{"formula": "W", "sg": "Pm-3n", "case": "-1.5% uniaxial strain along [110]", "xc": "LDA", "remark": "doubtful", "density of states within about 0.2 eV of the Fermi energy [states/eV per atom]": 0.376}
{"formula": "IrSn", "sg": "Pm-3m, #221", "xc": "MS-B86bl", "remark": "doubtful: it includes the strain energy of another functional's geometry", "energy relative to the Cmcm phase [meV per atom]": 323.3}
{"formula": "InSbF6", "sg": "C2/m", "xc": "PET-MAD-S 1.6 (machine-learned potential)", "formation energy from the elements [eV/atom]": -2.56}
{"formula": "AsOSiV", "sg": "Pmma, #51", "case": "using the CrAsSiO cell parameters", "xc": "GGA-PBEsol", "mean NN distance [Å]": 2.071, "average distance from the V site to its 2 nearest neighbors [Å]": 2.057}